According to r2SCAN+rVV10, triclinic C₂₄H₁₈Cl₄N₂O₈ [P1̄, #2] has a shortest H–O distance of 1.03 Å, a shortest H–N distance of 1.04 Å, a shortest C–H distance of 1.08 Å, a shortest C–O distance of 1.22 Å, a shortest C–C distance of 1.36 Å and a shortest C–Cl distance of 1.72 Å.
According to r²SCAN, ScMnCoC2 [I-4m2] has a shortest Co–C distance of 1.91 Å, a shortest Mn–C distance of 1.91 Å and a shortest Sc–C distance of 2.76 Å.
According to r²SCAN, Cr2Mn21C6 [P1] has a shortest Mn–C distance of 2.05 Å, a shortest Mn–Mn distance of 2.41 Å and a shortest Cr–Mn distance of 2.44 Å.
At the r²SCAN level, rhombohedral Sc₄NiPd₂ [R3̄m, #166] shows a shortest Sc–Pd distance of 2.75 Å and a shortest Sc–Ni distance of 2.78 Å.
At the r²SCAN level, YSc2GaO [P4/mmm] shows a shortest Sc–O distance of 2.19 Å, a shortest Y–O distance of 2.32 Å and a shortest Y–Ga distance of 3.10 Å.
According to r²SCAN, Cs2(OH)F [P21/m] has a shortest O–H distance of 0.96 Å, a shortest Cs–O distance of 2.87 Å and a shortest Cs–F distance of 2.98 Å.
According to r²SCAN, orthorhombic Mo₂Ir₅Pt [Amm2, #38] has a shortest Ir–Ir distance of 2.70 Å, a shortest Mo–Ir distance of 2.71 Å and a shortest Mo–Pt distance of 2.72 Å.
According to r²SCAN, monoclinic Ti₂VZn₂ [C2/m, #12] has a shortest Zn–Zn distance of 2.57 Å, a shortest V–Zn distance of 2.60 Å and a shortest Ti–V distance of 2.64 Å.